Simulation summary

Ir (Fm-3m), freestanding 0.77-nm-thick (100)-oriented thin film, 4-atomic-layer slab, ordered F adsorption on the top side at a coverage of 6.7 × 10¹⁴ atoms/cm², conduction along [011] at 300 K / r²SCAN (remark: not checked against measurements) / ballistic Landauer conductance per unit width at μ − E_F = -0.2 eV 14.3 G₀/nm / ballistic Landauer conductance per unit width at μ − E_F = -0.1 eV 14.6 G₀/nm / ballistic Landauer conductance per unit width at μ − E_F = +0.1 eV 13.4 G₀/nm / ballistic Landauer conductance per unit width at μ − E_F = +0.2 eV 11.8 G₀/nm